Calculated properties

* Ge₃Cl₂Br₄ [P3̄m1]: DFT-LDA (remark: doubtful) hole mass (harmonic mean over directions) 3.910 m_e
* MoTa₂O₈ [Cmm2], +2.25% shear strain between [010] and [001]: GGA-PBEsol (remark: doubtful: the cells may differ in a second way, such as a distortion that only some of them made, so their differences needn't come from the stated change) hole mass (harmonic mean over directions) 2.617 m_e, energy relative to the unstrained cell 1.080 meV/atom